Computed values

crystal & system & method & remark & result \\
\hline
hexagonal SiC (4H, P6₃mc) with 1.3×10²¹ Ga atoms/cm³ occupying 2.78% of the C positions & periodic array of neutral dopants, site beside 4 Si (hexagonal), at the undoped r2SCAN lattice, site symmetry 3m, no spin-orbit coupling & r²SCAN & not checked against measurements; another form is close in energy, and other methods may prefer it; the valence band edge is ill-defined & computed mean energy of the lowest minority-spin impurity band in the gap (above the valence band edge) 0.61 eV; computed bottom of the lowest minority-spin impurity band in the gap (above the valence band edge) 0.46 eV; computed top of the lowest minority-spin impurity band in the gap (above the valence band edge) 0.69 eV; occupancy of the lowest minority-spin impurity band in the band gap 100 %; share on Ga of the lowest minority-spin impurity band in the gap 31 %; contribution of the neighbors of Ga to the lowest minority-spin impurity band in the gap 27 % \\
heavily silicon-doped GaN (P63mc, 2.78% of the nitrogen replaced, 1.2×10²¹ dopant atoms/cm³) & periodic array of neutral dopants, at the undoped r2SCAN lattice, no spin-orbit coupling & r²SCAN & not checked against measurements; the valence band edge is ill-defined & computed mean energy of the lowest minority-spin impurity band in the gap (above the valence band edge) 0.77 eV; computed bottom of the lowest minority-spin impurity band in the gap (above the valence band edge) 0.57 eV; computed top of the lowest minority-spin impurity band in the gap (above the valence band edge) 1.41 eV; occupancy of the lowest minority-spin impurity band in the band gap 94 %; share on Si of the lowest minority-spin impurity band in the gap 22 %; contribution of the neighbors of Si to the lowest minority-spin impurity band in the gap 29 % \\
heavily aluminum-doped 3C-SiC (F-43m, doping concentration 3.0×10²¹ cm⁻³, 6.25% C-site substitution) & periodic array of neutral dopants, at the undoped r2SCAN lattice, no spin-orbit coupling & LAK on r2SCAN geometries & not checked against measurements; its carriers are neither clearly free nor bound; the valence band edge is ill-defined & computed mean energy of the lowest minority-spin impurity band in the gap (above the valence band edge) 1.07 eV; computed bottom of the lowest minority-spin impurity band in the gap (above the valence band edge) 0.88 eV; computed top of the lowest minority-spin impurity band in the gap (above the valence band edge) 1.73 eV; occupancy of the lowest minority-spin impurity band in the band gap 96 %; share on Al of the lowest minority-spin impurity band in the gap 22 %; contribution of the neighbors of Al to the lowest minority-spin impurity band in the gap 34 % \\
hexagonal SiC (4H, P6₃mc) with 3.0×10²¹ Sb atoms/cm³ occupying 6.25% of the C positions & periodic array of neutral dopants, site beside 4 Si (hexagonal), at the undoped r2SCAN lattice, site symmetry 3m, no spin-orbit coupling & LAK on r2SCAN geometries & not checked against measurements; another form is close in energy, and other methods may prefer it; the valence band edge is ill-defined & computed mean energy of the lowest minority-spin impurity band in the gap (above the valence band edge) 0.31 eV; computed bottom of the lowest minority-spin impurity band in the gap (above the valence band edge) -0.15 eV; computed top of the lowest minority-spin impurity band in the gap (above the valence band edge) 1.45 eV; occupancy of the lowest minority-spin impurity band in the band gap 100 %; share on Sb of the lowest minority-spin impurity band in the gap 37 %; contribution of the neighbors of Sb to the lowest minority-spin impurity band in the gap 17 % \\